DFT results

| Compound | Symmetry | System | Theory | Result |
|---|---|---|---|---|
| Ti$_{2}$CSi MAX phase | - | under biaxial strain of +1.5% in the (0001) plane | HISS | lowest optical phonon at the zone centre (negative if imaginary) 125.3 cm⁻¹ |
| CaPtPb2O6 | Cmmm | +1.5% uniaxial strain along [100] | r2SCAN meta-GGA | lowest optical phonon at the zone centre (negative if imaginary) 71.87 cm⁻¹ |
| BiSCl | P2$_{1}$/m, #11 | - | HSE06+D3 | lowest optical phonon at the zone centre (negative if imaginary) 37.44 cm⁻¹ |
| LaHfPd$_{2}$ | P4/mmm, #123 | - | MACE-MPA-0 (machine-learned potential) | lowest optical phonon at the zone centre (negative if imaginary) 44.11 cm⁻¹ |
| SrCd5 | P6/mmm | - | DFT-LDA | lowest optical phonon at the zone centre (negative if imaginary) 30.71 cm⁻¹ |
| InAlSb2 | P-4m2 | +1.6% biaxial strain in the (001) plane | DFT (PBEsol) | lowest optical phonon at the zone centre (negative if imaginary) 39.90 cm⁻¹ |
| Sn$_{5}$S$_{4}$Te | R$\bar{3}$m, #166 | keeping the Pb$_{5}$S$_{4}$Te lattice | PET-OMat-S (machine-learned potential) | lowest optical phonon at the zone centre (negative if imaginary) -95.20 cm⁻¹ |
| InAlAsSb | Pmm2, #25 | uniaxial strain ∥ [010]: -1.2% | r2SCAN meta-GGA | lowest optical phonon at the zone centre (negative if imaginary) 36.53 cm⁻¹ |
| Ta2W4Ti | R-3m | - | HSE06 hybrid DFT | lowest optical phonon at the zone centre (negative if imaginary) 129.9 cm⁻¹ |
| Na8SF6 | R-3 | - | HSE06 hybrid DFT | lowest optical phonon at the zone centre (negative if imaginary) 67.99 cm⁻¹ |
| CuF3 | R-3c | -1.2% biaxial strain in the (10-10) plane | r2SCAN meta-GGA | lowest optical phonon at the zone centre (negative if imaginary) 104.3 cm⁻¹ |
| NaBaLaI$_{6}$ | P3, #143 | - | HSE06 hybrid DFT | lowest optical phonon at the zone centre (negative if imaginary) 42.77 cm⁻¹ |
| Sr$_{4}$TeSe$_{3}$ | P4/mmm, #123 | - | r2SCAN meta-GGA | lowest optical phonon at the zone centre (negative if imaginary) 44.22 cm⁻¹; mean electronic relative permittivity 4.867; long-wavelength refractive index (mean over directions) 2.206; birefringence (extraordinary less ordinary index) -0.007 |
| Rb$_{2}$MgCdF$_{6}$ | Fm$\bar{3}$m, #225 | (001) plane strained biaxially by +2.25%, remaining dimensions unchanged | r2SCAN meta-GGA | lowest optical phonon at the zone centre (negative if imaginary) 81.18 cm⁻¹; mean electronic relative permittivity 2.192; long-wavelength refractive index (mean over directions) 1.480; birefringence (extraordinary less ordinary index) -0.001 |
| Cs2GaCl5 | I4mm | - | DFT (PBEsol) | lowest optical phonon at the zone centre (negative if imaginary) 35.94 cm⁻¹; mean electronic relative permittivity 2.689; long-wavelength refractive index (mean over directions) 1.640; birefringence (extraordinary less ordinary index) -0.040 |
| Cs2SnCl5Br | I4mm | - | DFT (PBEsol) | lowest optical phonon at the zone centre (negative if imaginary) 39.96 cm⁻¹; mean electronic relative permittivity 3.074; long-wavelength refractive index (mean over directions) 1.753 |